DFT results

We ran optB88-vdW on the point defect Ga_Sn (site 2 of 2) in Sn2MoNbS8 (space group Pmm2, #25) (1 in 4) (remark: doubtful: it includes the strain energy of another functional's geometry) and found that its energy of substitution is 0.01 eV.

We ran hybrid DFT (HSE06) on the point defect Fe_Mn in MnCaSrSe3 (space group Cmcm, #63) (1 in 6) (remark: not the ground state; doubtful: it includes the strain energy of another functional's geometry) and found that its energy of substitution is 0.69 eV.

We ran hybrid DFT (HSE06) on Bi substituting for Te in SbGaS2Te (space group Cc) (1 in 6) (remark: doubtful: it includes the strain energy of another functional's geometry) and found that its energy of substitution is 0.98 eV.

When the point defect Zn_Cd in CdAg2SiSe4 (space group I-42m, #121) (1 in 4) is calculated with MACE-MPA-0+D3(BJ) (machine-learned potential), the energy of substitution is 0.03 eV.

When the point defect P_Se in Zn5MgS5Se (space group P3m1, #156) (1 in 4) is calculated with MACE-MPA-0 (machine-learned potential), the energy of substitution is 1.32 eV.

When the point defect Si_Sn in stannite-type copper zinc tin selenide (1 in 4) is calculated with MACE-MPA-0 (machine-learned potential), the energy of substitution is 0.06 eV.

When the point defect Al_Cd in InCdSbSe (space group R3m, #160) (1 in 7) is calculated with DFT-PBEsol (remark: doubtful), the energy of substitution is 0.38 eV.

When the point defect P_N (next to 5 Sc and 1 Ti) in TiSc2N3 (space group I4/mmm, #139) (1 in 15) is calculated with hybrid DFT (HSE06), the energy of substitution is 3.91 eV.

We ran DFT (r2SCAN) on the point defect In_Sn in HgSnCs2Br6 (space group Fm-3m, #225) (1 in 4) (remark: doubtful: the k-mesh, or the interpolation on it, may be too coarse) and found that its energy of substitution is -0.73 eV.

When Br substituting for S (next to 1 Ag, 1 Cd and 2 In) in AgCd2InS4 (space group Cm) (1 in 16) is calculated with DFT (r2SCAN), the energy of substitution is 0.94 eV.

We ran rMS-RPBEl on the point defect Ni_Nb (6-fold site) in Nb3Si2 (space group P4/mbm, #127) (1 in 18) (remark: doubtful: it includes the strain energy of another functional's geometry) and found that its energy of substitution is 1.38 eV.

We ran PET-OMAD-S (machine-learned potential) on the point defect Zr_Y in PtRhYSi2 (space group Cmme, #67) (1 in 6) and found that its energy of substitution is 0.86 eV.

We ran PET-OMat-S (machine-learned potential) on the point defect Zr_Ti in IrTiGe (space group P6_3/mmc, #194) (1 in 12) and found that its energy of substitution is -0.15 eV.

We ran SevenNet-0+D3(BJ) (machine-learned potential) on the point defect Mg_Ca (site 2 of 2) in two-layer pseudowollastonite (monocalcium silicate) (1 in 6) and found that its energy of substitution is 1.87 eV.

When the point defect Sr_La in In5CoLa (space group P4/mmm, #123) (1 in 4) is calculated with OFR2 (remark: doubtful: it includes the strain energy of another functional's geometry), the energy of substitution is 0.88 eV.

When the point defect Zr_Sc in Ni2Sc (space group Fd-3m, #227) (1 in 8) is calculated with DFT (r2SCAN), the energy of substitution is 0.22 eV.

When Pb substituting for Al (3-fold site) in Sr5Al5Sn (space group P-6m2) (1 in 20) is calculated with PET-MAD-S 1.6 (machine-learned potential), the energy of substitution is -0.54 eV.

When the point defect Cd_Ag in AgRuY2C (space group P4/mmm, #123) (1 in 6) is calculated with PET-MAD-S 1.6 (machine-learned potential), the energy of substitution is -0.40 eV.

When the point defect Mo_Ta in GaCoTaLi (space group F-43m, #216) (1 in 8) is calculated with DFT (r2SCAN), the energy of substitution is 1.49 eV.

We ran SCAN+rVV10 on the point defect Zr_Nb in niobium(V) oxytriiodide (NbOI3) (space group C2, #5) (1 in 6) (remark: doubtful: it includes the strain energy of another functional's geometry) and found that its energy of substitution is -1.33 eV.

We ran DFT (r2SCAN) on the point defect Ga_Sb in filled skutterudite Ru4SrSb12 (1 in 24) and found that its energy of substitution is 0.72 eV.

When Bi substituting for As in β-As2Te3 (space group R-3m) (1 in 14) is calculated with PET-OMat-S+D3(BJ) (machine-learned potential), the energy of substitution is -0.22 eV.

We ran DFT-PBEsol on the point defect Si_Ga in GaPdY2 (space group P4/mmm, #123) (1 in 8) and found that its energy of substitution is -0.02 eV.

When the point defect La_U in ReUB3 (space group P6_3/mmc, #194) (1 in 6) is calculated with LDA+SOC, the energy of substitution is 1.67 eV.